* vapor-phase ligand metathesis of RhCl3 with GeH4 giving RhHCl2 and GeH3Cl: CCSD(T)//ωB97X-D3(BJ) (remark: not checked against measurements; a ground state's spin is unsure; a lower saddle may exist; its basis overbinds saddles with such heavy atoms, so the barrier is probably too low) transition-state enthalpy at 298 K (relative to the separated reactants, singlet path, step 1 of 2) -49.6 kJ/mol
* tetragonal germanium(IV) oxide, nickel on the germanium site, net spin 1 μB at charge -1 and 2 μB at charge -2: HISS (remark: from an extrapolated curve; such barriers missed their lab check, and real ones can be far lower) classical capture barrier from the configuration-coordinate curves (hole capture at charge -2) 0.46 eV
* W-doped rutile GeO2 (P42/mnm) with 6.25% of the Ge sites substituted (2.2×10²¹ cm⁻³), periodic array of neutral dopants, at the undoped r2SCAN lattice, site symmetry mmm, no spin-orbit coupling: TASK on r2SCAN geometries (remark: not checked against measurements; another form is close in energy, and other methods may prefer it) computed mean energy of the lowest majority-spin impurity band in the gap (above the valence band edge) 1.99 eV, computed bottom of the lowest majority-spin impurity band in the gap (above the valence band edge) 1.87 eV, computed top of the lowest majority-spin impurity band in the gap (above the valence band edge) 2.06 eV, filling of the lowest majority-spin impurity band in the gap 100 %, share on W of the lowest majority-spin impurity band in the gap 78 %, share on W's neighbors of the lowest majority-spin impurity band in the gap 7 %
* reaction Hf(CH3O)(MeCp)2(CH3)* → Hf(CH3O)(MeCp)(CH3)* + (MeCp)* on Si-terminated HfSi(210) (axes b < c < a): rev-vdW-DF2 (remark: DFT didn't follow the whole path) Hf-C distance in the transition state (breaking bond) 3.22 Å, magnitude of the transition state's imaginary frequency (rigid slab) 51 cm-1, net Bader charge on the adsorbate in the transition state -0.47 e, zero-point correction to the forward barrier -0.16 eV
* H-passivated Si(100)-(2×1), each dimer atom bonded to one H, reaction Si-H* + Sb(NMe2)3 → Si-Sb(NMe2)2* + HNMe2 (ligand exchange on a hydrogen-ended surface), 1.18 nm² cell: HSE06-D3(BJ)//r2SCAN+rVV10 (remark: not checked against measurements) adsorption energy before reaction (negative if bound) -0.83 eV, reaction energy (from the separated reactants to the separated products) -1.03 eV, reaction energy (from the separated reactants to the adsorbed products, before desorption) -0.82 eV
* tetragonal (P42/nmc) ZrO2 with Y on 12.5% of the cation sites and W on 6.25% of the cation sites, stress-free, one quasi-random Zr26Y4W2O64 cell: r²SCAN (remark: the same calculation in r2SCAN+rVV10 missed its lab check; the tetragonal cell is distorted, and is tetragonal only on average) energy relative to the polar Pca21 phase -23.6 meV per formula unit
* amorphous In-Ga-Zn oxide (In:Ga:Zn = 2:3:1), In atom (bonded to 5 O; to 6 O without the defect; 2.49 Å from the defect) at an O vacancy (charge 0; the missing O was bonded to 2 In and 1 Ga; nearest metals Ga at 1.5 Å, In at 2.4 Å, In at 2.5 Å, Zn at 2.9 Å and Ga at 2.9 Å): LAK on r2SCAN geometries (remark: such values missed their lab check, which had only other elements; a learned potential made the glass) quadrupole coupling C_Q of ¹¹⁵In 143 MHz
* indium gallium oxide (amorphous, 1 In per 5 Ga), O atom (bonded to 2 Ga; to 1 In and 2 Ga without the defect; 3.09 Å from the defect) at an O vacancy holding one H (charge +1; as H on metal; the missing O was bonded to 1 In and 2 Ga; nearest metals Ga at 1.6 Å, In at 2.3 Å, Ga at 2.7 Å, Ga at 2.9 Å and Ga at 3.2 Å): HSE06 on r2SCAN geometries (remark: such values missed their lab check; a learned potential made the glass; includes a lasting rearrangement of the glass) quadrupole coupling C_Q of ¹⁷O 5.35 MHz
* germanium, substitutional bismuth atom complexed with a substitutional carbon atom, at the measured lattice, charge 0, spin 1/2, about C3v symmetry, nucleus: Ge with 4 Ge at 2.45 Å, 10.5 Å from the atom with the most spin, mean of 3 alike: PBEsol on HSE06 geometries (remark: the isotropic part lacks core polarization) isotropic ⁷³Ge hyperfine coupling a -9.05 MHz, axial ⁷³Ge hyperfine coupling b (A∥ = a + 2b) -0.17 MHz
* theta-aluminum(III) oxide, magnesium on the aluminum site, charge +1, spin 1, on the Al site with 6 O at a mean 1.93 Å, about Cs symmetry: DD-PBE0 on HSE06 geometries net spin on all the Al atoms -0.03 electrons, net spin on all the Mg atoms -0.01 electrons, net spin on all the O atoms 2.03 electrons
* columbium in Im-3m, no. 229, freestanding [110]-oriented nanowire, 1.54 nm in diameter,, 48 atoms per repeat: PBEsol on rescaled r2SCAN geometries (remark: functionals differ widely on its moments; its moments gain little, and may vanish with more k-points) largest atomic magnetic moment 0.00 μB
* Ga-site vacancy close to the HfO2/GaAs(110) interface, 7.1 Å into the GaAs from interface 2, the lower (110) face of GaAs against HfO2, at a site bonded to 4 As: HSE (remark: one site in one model; the defect moves or rebonds away from this site; this method missed its lab check) isotropic Ga-69 hyperfine coupling of the atom with the most spin (charge state 0) 1957.0 MHz
* gaseous Ti(NMe2), name: (dimethylamido)titanium: G0W0@ωB97X-D3(BJ)//ωB97X-D3(BJ) (remark: not checked against measurements; a ground state's spin is unsure) binding energy of occupied level 7 (counted from the highest, with levels of like energy grouped) 13.5 eV, binding energy of occupied level 8 (counted from the highest, with levels of like energy grouped) 14.7 eV, binding energy of occupied level 9 (counted from the highest, with levels of like energy grouped) 15.2 eV, binding energy of occupied level 10 (counted from the highest, with levels of like energy grouped) 15.4 eV, binding energy of occupied level 11 (counted from the highest, with levels of like energy grouped) 19.5 eV, binding energy of occupied level 12 (counted from the highest, with levels of like energy grouped) 22.5 eV
* clean Ir(111), gain peak (mostly the antisymmetric N-C stretch of CH3 bonded to N) in the infrared difference spectrum (after less before, reacting groups only, field normal to the surface, 20 cm-1 line width) of the step Hf(NMe2)4 → Hf(NMe2)3* + NMe2*, 1.0 nm² cell: r2SCAN+rVV10 (remark: not checked against measurements; the product may have lower forms) infrared intensity gained (per cell, as that of one line of the same height) 5.4 km/mol
* atomic Ag incorporated interstitially in a-C:H ([H] = 36 at.%), charge +1, Fermi level at mid-gap, mean over cells' lowest sites: r²SCAN (remark: not checked against measurements; the glass is a bond-switching model) solution energy (against bulk Ag) 2.30 eV, solution energy (against a free Ag atom) -0.57 eV
* HI* dissociation to H* + I* on Si-terminated tetragonal MoSi2(112) at a preadsorbed I density of 6.5 nm⁻², 1.24 nm² cell: rev-vdW-DF2 (remark: not checked against measurements; the surface itself rearranges; the layer rearranges into a lower form than its reference; the layer rearranges into a higher form than its reference, and a lower one may exist; the layer has a lower arrangement that the search missed) reaction energy (each species adsorbed separately) -0.49 eV
* α-cristobalite SiO2(101) with single silanols (one OH per surface Si) at 4.9 per nm², reaction O-WCl4* + ZnEt2 → O-WEtCl3* + ZnEtCl (ligand swap with a co-reactant; following O-H* + WCl5 → O-WCl4* + HCl; the grafted W is bonded to one O and one OH of the surface), 1.63 nm² cell: rev-vdW-DF2//r2SCAN+rVV10 (remark: not checked against measurements) activation barrier (from the adsorbed state) 0.24 eV, transition-state energy (relative to the separated reactants) -0.40 eV, reverse barrier (from the adsorbed products) 0.84 eV, overall barrier (largest rise from any state to a later one, desorption included) 0.69 eV
* gas-phase SiH2(CH3)(N(CH3)2) + H2 ⟶ SiH3N(CH3)2 + CH4: PW6B95-D3(BJ)//ωB97X-D3(BJ) (remark: the same calculation in ωB97M-V missed its lab check on activation energies) activation enthalpy at 298 K (from separated reactants, singlet path) 263.9 kJ/mol
* Ru (ruthenium) in P6_3/mmc, pair of off-center substitutional Cl atoms on Ru sites, 96-site supercell, 3.22 Å apart, on lattice sites 3.79 Å apart, sharing no host neighbours, each Cl beside 3 Ru: RPBE on rescaled r2SCAN geometries (remark: the same calculation in r2SCAN missed its lab check on indium's pairs in Cu and Ag; may include binding to the vacancy beside Cl) binding energy (positive if they attract) 0.140 eV
* NaCl-type ZnO with 16.7% Na and 16.7% Y substitution on the cation sublattice, stress-free, one quasi-random Zn32Na8Y8O48 cell: HSE06 on r2SCAN+rVV10 geometries (remark: the same calculation in r2SCAN+rVV10 missed its lab check) energy relative to the wurtzite phase 50.2 meV per formula unit
* the reaction SiHCl3* → SiCl3* + H* on Si-terminated TaSi2(10-12) precovered with 15.7 F per nm², 1.53 nm² cell: harmonic transition-state theory on rev-vdW-DF2 (remark: this method missed its lab check on clean surfaces' barriers; the surface itself rearranges; the layer rearranges into a lower form than its reference; the layer has a lower arrangement that the search missed; counts from the reactant's rearranged layer; the top may be too high, as its layer is in a higher form than the reactant's; the search may have missed a lower arrangement of the layer; may include a further rebuilding of the surface; may be too fast, as any rise to the separated fragments isn't counted) log10 of the forward rate constant in s⁻¹ (200 °C) -9.1, log10 of the forward rate constant in s⁻¹ (300 °C) -5.3, log10 of the forward rate constant in s⁻¹ (400 °C) -2.7
* reconstructed F/NH-containing amorphous Si3N4 with 1.7 nm⁻² of N each substituted by 3 F, reaction N(surface) + 3 HF(g) → 3 F(surface) + NH3(g), 1.16 nm² cell: rev-vdW-DF2//r2SCAN+rVV10 (remark: not checked against measurements; a rebuilt layer, which a real surface needn't reach; its edge-sharing tetrahedra may be unusually reactive; one patch of a glass that a learned potential made) mean reaction energy (from zero up to this coverage) -4.40 eV, mean reaction energy (from 0.9 per nm² up to this coverage) -4.50 eV
* copper dialuminide in I4/mcm, no. 140, free-standing (100) slab, 0.8 nm thick,, 8 atomic layers, both faces Al-terminated and cut 1.09 Å above the next Al layer, with 3.5 O atoms/nm² adsorbed in an ordered layer on the top face: PBEsol on rescaled r2SCAN geometries (remark: not checked against measurements; partly reconstructed from the ideal cut) adsorption energy per O atom (against ½ O2, negative if bound, without zero-point energy) -4.16 eV
* reaction Al(acac)Cl* → AlCl* + acac* on Al-terminated Ni2Al3(10-11), acac: acetylacetonate: rev-vdW-DF2 (remark: this method puts whole depositions too far uphill) reaction energy (each species adsorbed separately) 0.22 eV